Computed values

amorphous Si3N4 with surface densities of 4.3 NH2 and 4.3 NH per nm², reaction N-H* + AlH3(NMe3) → N-AlH2(NMe3)* + H2 (AlH3(NMe3) = trihydrido(trimethylamine)aluminium), 1.16 nm² surface unit cell by r2SCAN+rVV10 (remark: one patch of a glass that a learned potential made; the slab has a lower form) => Bader charge of the reacting N atom at the transition state -1.77 e, Bader charge of the reacting Al atom at the transition state 2.45 e